r²SCAN predicts that the LiHf3Si3(113) surface in C2/m has a surface energy of 1.69 J/m2.
r²SCAN gives YScS3 in Pnma a net moment of 0.00 μB/atom.
HSE06 gives Zn2BeO3 in Imm2 a calculated band gap of 3.57 eV.
r²SCAN gives the Fe7GaAl4(010) surface in Cm a surface energy of 1.91 J/m2.
the Bethe-Salpeter equation (on r2SCAN's bands) predicts that NbAs3O8 in Pc has a binding energy of the lowest singlet exciton by the Bethe-Salpeter equation of 0.473 eV, a height of the lowest singlet exciton above the lowest triplet of 103.3 meV, a separation of the lowest singlet from the first that isn't dark of 0.000 meV and a height of the first bright exciton above the lowest singlet of 281 meV.
r²SCAN predicts that the UAl(001) surface in Cmcm has a surface energy of 1.24 J/m2.
linear response in r2SCAN gives Y3As2Se in Immm an electron-phonon coupling λ of 0.22.
r²SCAN predicts that Ca8Ni in Fm-3m has a volume of 38.7 Å³/atom.
HSE06 gives Cd4ZnSe5 in I-4 a calculated least direct gap of 1.62 eV and a calculated band gap with spin-orbit coupling of 1.48 eV.
r2SCAN+U predicts that gallium orthoniobate in I41md has a bulk modulus of 222 GPa.
r²SCAN gives the (011) surface of Fe13Sn2 in P-1 a surface energy of 1.78 J/m2.
r²SCAN gives Th2GeSi in Pmc21 an energy of formation of -0.75 eV/atom.
phonons at Γ and the response to a field (r2SCAN+rVV10) predicts that indium(II) sulfide in P63/mmc has a static permittivity, as AMSET was given it of 8.6 and a polar phonon's effective energy of 38 meV.
r²SCAN gives Sr3In4Al2 in Cm a bulk modulus of 42 GPa.
r²SCAN gives SrPtO3 in Pm-3m a net moment of 0.00 μB/atom.
at 0 K, r2SCAN+rVV10 predicts that stannite Cu2CdSiTe4 in I-42m has a largest clamped Pockels coefficient r of 7.31 pm/V, a largest clamped n³r of 257.3 pm/V and a clamped n³r over the permittivity along the field in the best direction of 20.58 pm/V.